Simulation summary

Compound, Symmetry, Case, Functional, Result
Ba1 C2 Cd1 O6, "R-3m, no. 166", keeping the BaMgC2O6 lattice, HSE06@PBE, calculated energy gap 5.2 eV
In2GaAlO6, P-6m2, -, DFT (LDA), calculated energy gap 1.8 eV
GaSe, -, sheet, r2SCAN+D3(BJ), electron affinity 3.5 eV
ordered Sr0.5Ca0.5Cd2As2, "C2/m, no. 12", -, optB88-vdW, calculated smallest direct gap 0.151 eV